At the optB88-vdW on rev-vdW-DF2 geometries level, an ordered monolayer of the phosphonic acid C4H11O3P (R-PO(OH)2 → RPO3H* + ½ H2, R = butyl) on pristine (111) facet of Cu (1-molecule cell, 3.64 molecules/nm²) (remark: not checked against measurements; noisy by about 0.05 eV) shows a substrate workfunction (WF) before SAM deposition of 5.08 eV.